Simulation summary

When alluaudite-type AgCo3(HPO4)2(PO4) is calculated with r²SCAN+U, the energy above the convex hull is 0.0 meV/atom and the calculated density is 4.38 g cm⁻³.

We ran r²SCAN+rVV10 shifted to the HSE06 gap on monoclinic K2Tl3InBr6 (C2/m, no. 12) and found that its refractive index (589 nm, nearly ⊥ bc plane) is 2.15, its n (E ∥ b, λ = 589 nm) is 2.16 and its principal refractive index at 589 nm (axis inclined 3° to c) is 2.17.